When ZrSiC2 in No. 156 is calculated with MACE-MPA-0 (machine-learned potential) (remark: without LO-TO splitting), the highest-frequency Γ mode without LO–TO splitting is 703 cm⁻¹.

We ran PBE on rutile GeO2 (under biaxial strain of -1.5% in the (001) plane) (remark: without LO-TO splitting) and found that its highest-frequency Γ mode without LO–TO splitting is 813 cm⁻¹. Experimentally, unstrained GeO2 (rutile, P42/mnm) has a highest zone-centre phonon of 870 cm⁻¹ (single crystal, B2g, Raman).